Si(110), with one H on each top Si atom, reaction Si-H* + HfCl4 → Si-HfCl3* + HCl (ligand exchange on a hydrogen-ended surface), 1.25 nm² cell
functional: transition-state theory on rev-vdW-DF2//r²SCAN+rVV10
remark: not checked against measurements
lg(k/s⁻¹), adsorbed state → TS, at 300 °C: -4.9
lg(k/s⁻¹), adsorbed state → TS, at 400 °C: -2.2

amorphous In-Zn oxide (In:Zn = 1:3), O atom (of a hydroxyl; neighbours Zn at 1.99 Å (which has 4 O), Zn at 2.01 Å (4 O), Zn at 2.02 Å (4 O); H at 0.995 Å; 1.0 Å from the defect) at interstitial H (charge +1; as a hydroxyl; nearest metals Zn at 2.5 Å, Zn at 2.5 Å, Zn at 2.5 Å, Zn at 2.6 Å and Zn at 2.7 Å), 1 eV broadening, energy scale calibrated to ZnO's measured peak
functional: r²SCAN with a full core hole
remark: not checked against measurements; a learned potential made the glass
σ_peak (O K-edge absorption, 1st of 2 peaks): 1.32 Mb
O K-edge XANES peak height (absolute cross section, 2nd of 2 peaks): 0.99 Mb